Simulation summary

Calculations on SnSi$_{3}$ in No. 63 (-2.25% (100) biaxial strain, out-of-plane dimension fixed) with GGA-PBEsol yield an average nearest-neighbour interatomic distance of 2.390 Å, a minimum first-shell distance around Si of 2.336 Å and a largest Si–ligand distance in the first coordination shell of 2.497 Å.
Calculations on V$_{5}$Mg in No. 65 (in the unit cell of V$_{5}$Al) with r²SCAN yield an average nearest-neighbour interatomic distance of 2.480 Å and a mean Mg-site bond distance (CN = 14) of 2.818 Å.
Calculations on NaLaVO$_{4}$ in No. 129 (under uniaxial strain of -2.25% in the [001] direction, other dimensions fixed) with r²SCAN (remark: not the ground state) yield an average nearest-neighbour interatomic distance of 2.025 Å, a minimum first-shell distance around O of 1.662 Å and a largest O–ligand distance in the first coordination shell of 2.836 Å.
Calculations on BaCa$_{3}$S$_{4}$ in No. 65 (+3% [001]/[100] shear strain) with r²SCAN yield an average nearest-neighbour interatomic distance of 2.860 Å, a minimum first-shell distance around Ba of 3.024 Å and a largest Ba–ligand distance in the first coordination shell of 3.106 Å.
Calculations on Cu2PbTe3 in Imm2 (on the lattice of Cu2SnTe3) with r²SCAN yield an average nearest-neighbour interatomic distance of 2.596 Å and a mean Pb-site bond distance (CN = 4) of 2.930 Å.
Calculations on Hf2N2S in Immm (-3.6% uniaxial strain along [010], other dimensions held) with GGA-PBEsol yield an average nearest-neighbour interatomic distance of 2.183 Å, a minimum first-shell distance around Hf of 2.076 Å and a largest Hf–ligand distance in the first coordination shell of 2.115 Å.
With HSE, we obtain for LiAgSe in No. 67 (in the unit cell of LiAgS) an average nearest-neighbour interatomic distance of 2.447 Å and a mean Se-site bond distance (CN = 6) of 2.447 Å.
With r²SCAN, we obtain for Ba$_{2}$Pd in No. 139 (in the unit cell of Sr$_{2}$Pd) an average nearest-neighbour interatomic distance of 3.234 Å and a mean Ba-site bond distance (CN = 9) of 3.528 Å.
Calculations on ZrO2 in Pbca (on the lattice of SnO2) with r²SCAN yield an average nearest-neighbour interatomic distance of 2.021 Å and a mean Zr-site bond distance (CN = 6) of 2.072 Å.
Calculations on MnHfN2 in P3m1 (on the lattice of ZnHfN2) with r²SCAN yield an average nearest-neighbour interatomic distance of 2.036 Å and a mean Mn-site bond distance (CN = 4) of 2.104 Å.
Calculations on Ga$_{4}$CN$_{2}$O in No. 121 (in the unit cell of Al$_{4}$CN$_{2}$O) with r²SCAN yield an average nearest-neighbour interatomic distance of 1.898 Å and a mean Ga-site bond distance (CN = 4) of 1.913 Å.
With r²SCAN, we obtain for MgZnSSe in R3m (-2.4% biaxial strain in the (10-10) plane, other dimensions held) an average nearest-neighbour interatomic distance of 2.358 Å, a minimum first-shell distance around Zn of 2.305 Å and a largest Zn–ligand distance in the first coordination shell of 2.430 Å.